DFT results

Task: estimate the r²SCAN result for LiScSe2 [R-3m].
Answer: minimum scandium–selenium bond distance d_min 2.71 angstrom and minimum lithium–selenium bond distance d_min 2.78 angstrom

Task: estimate the r²SCAN result for FeRh4CuIn2 [P4/mmm].
Answer: minimum iron–rhodium bond distance d_min 2.67 angstrom, minimum rhodium–indium bond distance d_min 2.67 angstrom and minimum rhodium–copper bond distance d_min 2.69 angstrom

Task: estimate the r²SCAN+rVV10 result for Ba6P2Br3Cl [C2/m].
Answer: minimum barium–phosphorus bond distance d_min 3.06 angstrom, minimum barium–chlorine bond distance d_min 3.22 angstrom and minimum barium–bromine bond distance d_min 3.33 angstrom

Task: estimate the r²SCAN+rVV10 result for C10H10F2N2O4 [P21].
Answer: minimum hydrogen–oxygen bond distance d_min 0.97 angstrom, minimum hydrogen–nitrogen bond distance d_min 1.03 angstrom, minimum carbon–hydrogen bond distance d_min 1.08 angstrom, minimum carbon–oxygen bond distance d_min 1.23 angstrom, minimum carbon–fluorine bond distance d_min 1.35 angstrom and minimum carbon–nitrogen bond distance d_min 1.37 angstrom

Q: What does r²SCAN give for Y2RhGa6 [P-3m1]?
A: The minimum rhodium–gallium bond distance d_min is 2.53 angstrom and the minimum yttrium–gallium bond distance d_min is 3.05 angstrom.

Q: What does r²SCAN give for ScMgPd4Ga2 [P4/mmm]?
A: The minimum magnesium–palladium bond distance d_min is 2.70 angstrom, the minimum palladium–gallium bond distance d_min is 2.70 angstrom and the minimum scandium–palladium bond distance d_min is 2.73 angstrom.

Q: What does r²SCAN give for Li3Mg2F7 [Cmc21]?
A: The minimum lithium–fluorine bond distance d_min is 1.88 angstrom and the minimum magnesium–fluorine bond distance d_min is 1.95 angstrom.

Q: What does r²SCAN+rVV10 give for K2TeS3 [P21/c]?
A: The minimum tellurium–sulfur bond distance d_min is 2.35 angstrom and the minimum potassium–sulfur bond distance d_min is 3.12 angstrom.

Q: What does r²SCAN+rVV10 give for MgSiSe3 [P21/c]?
A: The minimum silicon–selenium bond distance d_min is 2.23 angstrom and the minimum magnesium–selenium bond distance d_min is 2.60 angstrom.

Task: estimate the r²SCAN result for Sc6MgAl [P4/mmm].
Answer: minimum scandium–aluminum bond distance d_min 3.13 angstrom, Sc–Sc nearest-neighbor distance 3.13 angstrom and minimum scandium–magnesium bond distance d_min 3.18 angstrom

Task: estimate the r²SCAN result for TaFe4Sn [F-43m].
Answer: Fe–Fe nearest-neighbor distance 2.45 angstrom, minimum iron–tin bond distance d_min 2.88 angstrom and minimum tantalum–iron bond distance d_min 2.88 angstrom

Task: estimate the r²SCAN+rVV10 result for ZnS2O6·6H2O [P-1].
Answer: minimum hydrogen–oxygen bond distance d_min 0.97 angstrom, minimum sulfur–oxygen bond distance d_min 1.46 angstrom and minimum zinc–oxygen bond distance d_min 2.07 angstrom

Q: What does r²SCAN+U give for Ba2CuMo2F14 [C2/c]?
A: The minimum copper–fluorine bond distance d_min is 1.83 angstrom, the minimum molybdenum–fluorine bond distance d_min is 1.90 angstrom and the minimum barium–fluorine bond distance d_min is 2.55 angstrom.

Task: estimate the r²SCAN result for Y3Ir8B6 [Fmmm].
Answer: minimum iridium–boron bond distance d_min 2.12 angstrom, minimum yttrium–boron bond distance d_min 2.93 angstrom and Y–Y nearest-neighbor distance 3.10 angstrom

Task: estimate the r²SCAN+U result for LiCr3O8 [C2/m].
Answer: minimum chromium–oxygen bond distance d_min 1.58 angstrom and minimum lithium–oxygen bond distance d_min 2.14 angstrom

Q: What does r²SCAN give for Sr8In2P [C2/m]?
A: The minimum strontium–phosphorus bond distance d_min is 3.02 angstrom and the minimum strontium–indium bond distance d_min is 3.35 angstrom.

Task: estimate the r²SCAN result for GdCo3P2 [Pmmn].
Answer: minimum cobalt–phosphorus bond distance d_min 2.15 angstrom and minimum gadolinium–phosphorus bond distance d_min 2.81 angstrom

Q: What does r²SCAN give for Pb2NiUS5 [Cmc21]?
A: The minimum nickel–sulfur bond distance d_min is 2.27 angstrom, the minimum uranium–sulfur bond distance d_min is 2.66 angstrom and the minimum lead–sulfur bond distance d_min is 2.86 angstrom.

Task: estimate the r²SCAN+rVV10 result for Cs2Na2NpS4 [C2/m].
Answer: minimum sodium–sulfur bond distance d_min 2.63 angstrom, minimum neptunium–sulfur bond distance d_min 2.72 angstrom and minimum cesium–sulfur bond distance d_min 3.47 angstrom

Task: estimate the r²SCAN+rVV10 result for Cu2Cd3Cl8 [C2/m].
Answer: minimum copper–chlorine bond distance d_min 2.25 angstrom and minimum cadmium–chlorine bond distance d_min 2.62 angstrom

Task: estimate the r²SCAN result for Sr2MgPd3As4 [P-4m2].
Answer: minimum palladium–arsenic bond distance d_min 2.53 angstrom, minimum magnesium–arsenic bond distance d_min 2.67 angstrom and minimum strontium–arsenic bond distance d_min 3.35 angstrom

Task: estimate the r²SCAN+rVV10 result for Cu(O2)F2 [C2/m].
Answer: O–O nearest-neighbor distance 1.20 angstrom and minimum copper–fluorine bond distance d_min 1.91 angstrom

Q: What does r²SCAN give for Ce3Y2ThN6 [C2/m]?
A: The minimum yttrium–nitrogen bond distance d_min is 2.49 angstrom, the minimum thorium–nitrogen bond distance d_min is 2.51 angstrom and the minimum cerium–nitrogen bond distance d_min is 2.53 angstrom.

Q: What does r²SCAN+rVV10 give for Fr4AmO4 [C2/m]?
A: The minimum americium–oxygen bond distance d_min is 2.15 angstrom and the minimum francium–oxygen bond distance d_min is 2.78 angstrom.

Task: estimate the r²SCAN result for Co5PdSe8 [F-43m].
Answer: minimum cobalt–selenium bond distance d_min 2.36 angstrom and minimum palladium–selenium bond distance d_min 2.43 angstrom

Q: What does r²SCAN give for Tb2Re3Si5 [P4/mnc]?
A: The minimum rhenium–silicon bond distance d_min is 2.46 angstrom and the minimum terbium–silicon bond distance d_min is 2.85 angstrom.

Q: What does r²SCAN give for Mg2Ir12Si7 [P-6]?
A: The minimum iridium–silicon bond distance d_min is 2.28 angstrom and the minimum magnesium–silicon bond distance d_min is 2.97 angstrom.

Task: estimate the r²SCAN result for Ba2BiV3O11 [P21/c].
Answer: minimum vanadium–oxygen bond distance d_min 1.66 angstrom, minimum bismuth–oxygen bond distance d_min 2.23 angstrom and minimum barium–oxygen bond distance d_min 2.76 angstrom

Q: What does r²SCAN give for La2Rh4PtSn3 [P-4m2]?
A: The minimum rhodium–tin bond distance d_min is 2.59 angstrom, the minimum rhodium–platinum bond distance d_min is 2.70 angstrom and the minimum lanthanum–rhodium bond distance d_min is 3.24 angstrom.

Q: What does r²SCAN+U+rVV10 give for K2Cu(C2O4)2·4H2O [P21/c]?
A: The minimum hydrogen–oxygen bond distance d_min is 0.97 angstrom, the minimum carbon–oxygen bond distance d_min is 1.23 angstrom, the minimum copper–oxygen bond distance d_min is 1.94 angstrom and the minimum potassium–oxygen bond distance d_min is 2.72 angstrom.

Task: estimate the r²SCAN+rVV10 result for K8BaSe6 [I-42m].
Answer: Se–Se nearest-neighbor distance 2.80 angstrom, minimum barium–selenium bond distance d_min 3.15 angstrom and minimum potassium–selenium bond distance d_min 3.33 angstrom

Task: estimate the r²SCAN result for Pd5AgP2 [Immm].
Answer: minimum palladium–phosphorus bond distance d_min 2.29 angstrom and minimum palladium–silver bond distance d_min 2.92 angstrom